{"formula": "4H-silicon carbide", "xc": "PBE", "energy relative to the P3m1 structure [meV/atom]": -458.8}